Computed values

r2SCAN meta-GGA gives the jump of one host Ti atom into a neighboring Ti vacancy in TiSi [Pnma] (3.19 Å jump with fractional vector -0.35, 0.5, 0.26) (remark: not checked against measurements) a forward hop barrier of 3.03 eV.

PW6B95-D3(BJ)//ωB97X-D3(BJ) gives the abstraction PtCl₂(CO)₂(g) + SiH₃(g) → PtCl(CO)₂(g) + SiH₃Cl(g) (remark: the same calculation in ωB97M-V missed its lab check on activation energies; strong spin-orbit coupling is left out) a Δ‡H at 298 K (doublet PES, referenced to separated reactants) of -62.3 kJ mol⁻¹.

transition-state theory on rev-vdW-DF2//r2SCAN+rVV10 predicts that the reaction Ru(chd)(CO)2* + H2 → Ru(chd)(CO)2(H2) (which leaves the surface) on amorphous SiO2 with 4.1 OH per nm², carrying the product of Ru(chd)(CO)3 → Ru(chd)(CO)2* + CO (in-plane cell area 1.45 nm², pressure of the gas 10 Pa) (remark: not checked against measurements; a higher saddle may lie on the way; one patch of a glass that a learned potential made; the precursor's own reaction is doubtful; the slab has a lower form) has a log₁₀ of the net reaction rate per surface site (s⁻¹) at 150 °C, side reactions ignored of 1.2, a log₁₀ of the net reaction rate per surface site (s⁻¹) at 250 °C, side reactions ignored of 1.9, a log₁₀ of the net reaction rate per surface site (s⁻¹) at 350 °C, side reactions ignored of 2.3 and a log₁₀ of the net reaction rate per surface site (s⁻¹) at 450 °C, side reactions ignored of 2.7.

optB88-vdW//rev-vdW-DF2 gives formation of cyclo[C(CC)CCHCHCHCH]* and H* from cyclo[C(CC)CHCHCHCHCH]* on the Ru(101̄5) facet (remark: the same calculation in rev-vdW-DF2 missed its lab check) an E_TS − E_IS, with the adsorbed reactant as initial state of 0.76 eV.

r2SCAN+rVV10 predicts that the 180° domain wall on (010) in polar orthorhombic (Pca21) Hf0.5Zr0.5O2 (with the tetragonal pattern kept and the polar layers shifted by half a cell, cations ordered in planes that alternate along c, at +1% biaxial strain across the polar axis) has an avg. Hf bond length, mid-domain of 2.154 Å, an avg. Zr bond length, mid-domain of 2.169 Å, a l_av(Hf), domain wall of 2.191 Å, a l_av(Zr), domain wall of 2.205 Å, a mean bond length l_av of Hf at the top of the barrier to domain-wall motion of 2.139 Å and a mean bond length l_av of Zr at the top of the barrier to domain-wall motion of 2.156 Å.

harmonic transition-state theory on optB88-vdW//rev-vdW-DF2 predicts that CH₃OH* + O* → CH₃O* + OH* on Mo(321) (remark: the same calculation in rev-vdW-DF2 missed its lab check on barriers; a lower minimum lies just before the saddle; no saddle was found on the path) has a common logarithm of the rate constant of the forward reaction in s⁻¹ per site, at 200 °C and unit coverages of 13.0, a common logarithm of the rate constant of the forward reaction in s⁻¹ per site, at 300 °C and unit coverages of 13.1 and a common logarithm of the rate constant of the forward reaction in s⁻¹ per site, at 400 °C and unit coverages of 13.1.

r2SCAN+rVV10 predicts that AlMe3 adsorbed on bare amorphous InGaZnO4 (molecularly adsorbed at 0.86 per nm²) (remark: not checked against measurements; one small patch, and a learned potential made the glass; at best metastable, as a reacted form is lower in r2SCAN+rVV10) has an E(adsorbate/surface) − E(surface) − ½E(Al2Me6) of -1.94 eV.

PBE0-D3(BJ) on r2SCAN+rVV10 geometries predicts that the reaction B-N + HF → B-F + H-N of one molecule with one B-N bond in amorphous SiBCN with 8 at.% H (Si₂₈B₂₄N₅₄C₈H₁₀ model) (at a 1.46 Å scissile bond chosen as representative, where the attacked boron has 3 N ligands and the leaving nitrogen binds 1 B and 2 Si at 81° and 83° to the bond) (remark: barely checked against measurements; the glass is a bond-switching model; this glass's gap and easiest reactions may be those of defects; probably about 0.2 eV too low, to judge by coupled cluster on molecules; the highest of 2 saddles; a higher saddle may lie on the way) has an energy of the activated complex relative to the free gas and the bare glass of 0.93 eV.

optB88-vdW//rev-vdW-DF2 predicts that the reaction MoCl* → Mo* + Cl* on Si-terminated tetragonal MoSi2(112) precovered with 7.3 Si per nm² (simulation cell of 1.24 nm² in the surface plane) (remark: the same calculation in rev-vdW-DF2 missed its lab check on clean surfaces' barriers; the surface itself rearranges; the layer rearranges into a higher form than its reference, and a lower one may exist; the saddle has no imaginary mode on a rigid slab; the search may have missed a lower arrangement of the layer) has an E_TS − E_IS, with the adsorbed reactant as initial state of 0.34 eV.

DD-r2SCAN gives As on Si's site next to a vacancy of C in 4H-SiC [P63mc] (on the hexagonal site of C and the hexagonal site of Si, net spin 1 μB at charge +2 and 0 μB at charge +1) (remark: such barriers missed their lab check, and real ones can be far lower) a Marcus activation energy for electron capture by the defect in charge state +2 of 2.23 eV, a classical activation energy for hole capture at charge +1, from the CC diagram of 0.22 eV and a Marcus hole-capture barrier, q = +1 of 0.20 eV.

ωB97X-D3(BJ) gives the gas-phase reaction MoO2Br2 + cyclo[NHSiH2NHSiH2] → MoO2(NHSiH2NHSiH2Br)Br (second reactant: a molecular model of a silazane ring of two Si; surface modeled: silicon nitride) (remark: the new group bends back onto the metal, which a surface may not allow; a structure keeps a stray imaginary mode) a Δ_rS(298 K, 1 bar) of -167.1 J/(mol K) and a ZPE contribution to the enthalpy of reaction of 7.8 kJ mol⁻¹.

transition-state theory on r2SCAN+rVV10 gives (cyclopentadienyl)tris(dimethylamido)hafnium adsorbed on a full inhibitor layer of methanethiol (bound by MeSH + OH* → CH3S* + H2O; 3.3 per nm²) on a-HfO₂ slab with 6.7 surface OH per nm² (lateral cell area: 1.19 nm²) (remark: not checked against measurements; one patch of a glass that a learned potential made; with estimated vibrations) an Arrhenius parameter E_a of molecular desorption at 250 °C of 0.91 eV, a log10 of the pre-exponential factor for molecular desorption in s⁻¹ at 250 °C of 19.1, a log10 k_des (k_des in s⁻¹) for desorption of the intact molecule at 150 °C of 8.3, a log10 k_des (k_des in s⁻¹) for desorption of the intact molecule at 250 °C of 10.3 and a log10 k_des (k_des in s⁻¹) for desorption of the intact molecule at 350 °C of 11.7.

PBEsol on r2SCAN+rVV10 geometries gives the 8-cation-layer α-Al₂O₃(011̄2) slab (corundum, R3̄c) in vacuum (indexed with a = 4.8 Å, b = 4.8 Å, c = 13.0 Å, no adsorbates) (remark: not checked against measurements) a surface energy σ (mean of both faces) of 1.83 J/m^2, an energy relative to the bulk α (corundum, R-3c) phase of 347.9 meV per cation and an absolute vacuum-level difference between the two surfaces of 0.00 eV.

DFT (PBEsol) predicts that a Sc_Ta center in θ-TaN [No. 187] (remark: not checked against measurements) has a lowest principal elastic dipole moment (positive sign: defect expands the lattice) of -1.3 eV, a P_2, elastic dipole tensor eigenvalue with P_1 ≤ P_2 ≤ P_3 (positive for expansion) of 3.2 eV and a largest principal value of the elastic dipole tensor (positive for lattice expansion) of 3.2 eV.

r2SCAN meta-GGA gives the (Sn_Si + N_Si) complex in diamond cubic Si (defect charge of +1) (remark: such values missed their lab check; one k-point can split like atoms by about 0.3 eV; the frozen core may make Si's shifts 10 to 20% too large) an initial-state Si 2p BE shift vs. the perfect crystal (avg. of 2 atoms, 2.5 Å from defect center) of 1.39 eV, a Si 2p E_B(defective) − E_B(pristine) in the initial-state picture for an atom 2.6 Å from the defect centre of 1.37 eV, an initial-state Si 2p BE shift vs. the perfect crystal (avg. of 3 atoms, 3.2 Å from defect center) of 0.31 eV, an initial-state Si 2p BE shift vs. the perfect crystal (avg. of 2 atoms, 3.8 Å from defect center) of 0.40 eV, an initial-state Si 2p BE shift vs. the perfect crystal (avg. of 4 atoms, 3.9 Å from defect center) of 0.40 eV and an initial-state Si 2p BE shift vs. the perfect crystal (avg. of 3 atoms, 4.6 Å from defect center) of 0.29 eV.

a collision-limit estimate on ωB97M-V//PBE0-D3(BJ) gives the gas-phase reaction SiH3(NHiPr) → SiH3 + NHiPr (remark: not checked against measurements) a log10 of the upper-bound first-order rate constant (s⁻¹) in the high-pressure limit at 200 °C of -26.1, a log10 of the upper-bound first-order rate constant (s⁻¹) in the high-pressure limit at 300 °C of -18.2 and a log10 of the upper-bound first-order rate constant (s⁻¹) in the high-pressure limit at 400 °C of -12.7.

r2SCAN meta-GGA predicts that an O vacancy with added N near the interface of amorphous SiO2 on amorphous InGaZnO4 (model 2) (6.6 Å into the amorphous InGaZnO4 from interface 1) (remark: one site in one model; a nearby site is lower; a lower state of another sort isn't counted; a lower structure may be missing; includes a wider rearrangement of the stack; an unsure charge correction; not checked against measurements) has a N binding energy with E_F at the valence band edge of a-InGaZnO₄ (free-atom reference, positive = bound) of 5.81 eV.

r2SCAN meta-GGA gives Cd-doped polar orthorhombic HfO₂ (Pca2₁) with Cd on 6.25% of cation sites and charge-compensating vacancies on 3.12% of O sites (fully relaxed, single Hf₃₀Cd₂O₆₂ SQS) (remark: not checked against measurements) an average high-frequency dielectric constant ε_∞ of 4.66.

r2SCAN+rVV10 with HSE06 band edges gives a Tiᵢ center in monoclinic As₂Se₃ [No. 14] (at the chemical-potential limit giving the lowest formation energy, Δμ(Ti) = -3.47 eV (elemental reference)) (remark: a lower state may be missing; an unsure finite-size correction; not checked against measurements) a defect formation energy ΔH_D,q (q = +4, E_F = E_V) of 0.23 eV.

DD-r2SCAN predicts that a Re_Zr center in monoclinic ZrO₂ [No. 14] (net spin moment: 2 μB for charge -1, 1 μB for charge -2, metastable defect configuration for charge -2) (remark: one charge is never the lowest (negative U); a lower electronic state was found; such values missed their lab check) has an E(q = -1, R_eq of q = -2) − E(q = -1, R_eq of q = -1) of 1.52 eV, a S_HR in charge state -1, from the geometry of charge state -2 of 52, an accepting-mode phonon energy ħΩ for charge state -1, along the -1/-2 configuration coordinate of 25 meV, an E(q = -2, R_eq of q = -1) − E(q = -2, R_eq of q = -2) of 0.72 eV, a S_HR in charge state -2, from the geometry of charge state -1 of 28 and an accepting-mode phonon energy ħΩ for charge state -2, along the -1/-2 configuration coordinate of 18 meV.

r2SCAN on r2SCAN+rVV10 geometries gives the 6-cation-layer unsupported (112) slab of anatase TiO₂ (space group I41/amd) (surface loading of 1 NH₃ for every 29 Å² of each face) (remark: not checked against measurements; sensitive to the arrangement of H) an absolute vacuum-level difference between the two surfaces of 0.01 eV.

ωB97X-D3(BJ) gives gaseous SiCl3(OMe) (name: trichloro(methoxy)silane) a shortest centre–ligand Si–Cl bond distance of 2.015 Å, a largest Si–Cl separation between centre and ligand of 2.030 Å, a Si–O distance of 1.610 Å, a smallest Cl–Si–Cl bond angle of 108 deg, a largest chlorine–silicon–chlorine bond angle of 110 deg and a minimum Cl-Si-O angle of 108 deg.

optB88-vdW//r2SCAN+rVV10 predicts that the reaction Si-H* + RuO4 → Si-(RuO4·H)* on β-Si₃N₄(0001) with 6.0 Si-H/nm² and 6.0 NH/nm² (lateral cell area: 1.50 nm²) (remark: not checked against measurements) has a ΔE, separated reactants → adsorbed products, annealed surface of -2.99 eV.

ωB97M-V//ωB97X-D3(BJ) predicts that the gas-phase dissociative ionization e⁻ + SiMeI → SiI⁺ + CH3 + 2 e⁻ (remark: not checked against measurements) has a thermodynamic threshold (T = 0 K) of 10.19 eV.